[r2SCAN] GaZr2TaO8 [P-1]: bulk modulus K = 200 GPa
[r2SCAN] CsSnSb [P3m1, no. 156]: shear modulus = 12 GPa, elastic modulus (E) = 31 GPa